Simulation summary

According to rVV10, C₆H₂₂Br₄N₂Sn (space group P1̄, #2) (under 4 GPa) has a calculated bandgap energy of 3.75 eV.
According to DFT-HSE06, GeC (space group R3m) has a calculated bandgap energy of 2.69 eV.